Computed values

Q: What does DFT-LDA give for MnCoNi3 in Cm, no. 8?
A: The density of electronic states g(E) within roughly 0.4 eV on either side of the Fermi level is 1.614 states/eV per atom, the spin polarization ratio near the Fermi energy is -22.91 % and the maximum local spin moment is 1.649 μB.

Task: estimate the rev-vdW-DF2 result for Ta2Mo2S7Se in P3m1, no. 156.
Answer: density of electronic states g(E) within roughly 0.4 eV on either side of the Fermi level 0.496 states/eV per atom

Task: estimate the HSE06 hybrid DFT result for Sr3TiAl2O9 in P-3m1, no. 164.
Answer: density of electronic states g(E) within roughly 0.4 eV on either side of the Fermi level 0.398 states/eV per atom, isotropic shear modulus μ (Hill approximation) 98.68 GPa, polycrystalline Young's modulus (Hill) 248.9 GPa, c11 308.4 GPa, c12 111.3 GPa and c13 101.5 GPa

Q: What does r2SCAN meta-GGA give for In2B5P3As4 in R3m, no. 160?
A: The density of electronic states g(E) within roughly 0.4 eV on either side of the Fermi level is 0.128 states/eV per atom.

Q: What does BEEF-vdW give for Nb10SnPb in C2/m?
A: The density of electronic states g(E) within roughly 0.4 eV on either side of the Fermi level is 0.867 states/eV per atom.

Q: What does HSE06 hybrid DFT give for Y6Sb3Te2Se in C2/m, no. 12?
A: The density of electronic states g(E) within roughly 0.4 eV on either side of the Fermi level is 0.332 states/eV per atom and the energy relative to the composition-weighted average of Y2SbTe and Y2SbSe in their P4/mmm forms is -3.415 meV atom⁻¹.

Q: What does DFT (PBEsol) give for Sr6Ag3Al2Sn in C2, no. 5?
A: The density of electronic states g(E) within roughly 0.4 eV on either side of the Fermi level is 0.774 states/eV per atom, the highest Γ-point phonon frequency of the simulation cell is 227.3 cm^-1 and the energy relative to the composition-weighted average of Sr2AgAl and Sr2AgSn in their Amm2 forms is -1.021 meV atom⁻¹.

Q: What does DFT (PBEsol) give for Ni2SeO in Fmmm, no. 69?
A: The density of electronic states g(E) within roughly 0.4 eV on either side of the Fermi level is 0.771 states/eV per atom and the highest Γ-point phonon frequency of the simulation cell is 437.9 cm^-1.